| Formula | Space group | Theory | Computed band gap [eV] | lab value |
|---|---|---|---|---|
| V4CrC4 | I4/m | r2SCAN | 0.00 | - |
| TiVC2 | #166 | r2SCAN | 0.00 | - |
| NaTlSe3 | #36 | HSE06 | 0.75 | - |
| BaBi2Nb2O9 | I4/mmm | HSE06 | 2.87 | band gap 3.3 eV (tetragonal) |